DFT results

According to HISS, In-site Zn near the a-HfO2/a-In2O3 interface (3.1 Å deep in a-In2O3, measured from interface 1) (remark: one site in one model; includes a wider rearrangement of the stack; involves a charge at which the stack's own anions bond to each other; the same calculation in HSE06 missed its lab check) has a +1/-1 CTL referenced to the VBM of amorphous In2O3 of 1.89 eV.